DFT results

rhombohedral Sc6CoO12 (R-3) by DFT (r2SCAN) -> net spin moment 0.16 Bohr magnetons per atom
monoclinic As2SO6 (C2/c) by hybrid DFT (HSE06) -> computed Eg (direct) 5.216 eV
LaCuO3 (R-3c), -2.4% uniaxial strain along [0001] by DFT (LDA) -> average DOS within approximately ±0.2 eV of the Fermi level 0.271 states/eV per atom
tetragonal HfRuIrSi2 (I-4m2) by DFT-PBEsol -> elastic constant C33 386.9 GPa, elastic constant C44 76.24 GPa, Poisson's ratio (Hill) 0.309, polycrystalline longitudinal sound velocity 5.505 km/s, transverse sound velocity vt of the polycrystalline aggregate 2.895 km/s, θD^el 389.3 K
hexagonal Ti3Ru3BP2 (P-62m), lattice parameters set to Sc3Ru3BP2 values by DFT (r2SCAN) -> computed VBM–CBM gap 0.00 eV
Sc5Co4Cu (P4/mmm) by AM05+SOC -> computed VBM–CBM gap 0.00 eV
NaAuBaTeSe (P2) by DFT (r2SCAN) -> average volume per atom 33.0 Å³ per atom
orthorhombic InGaTe3 (Cmc2_1), +1.5% strain applied along the [100] axis by HSE06+D3(BJ) -> average volume per atom 30.4 Å³ per atom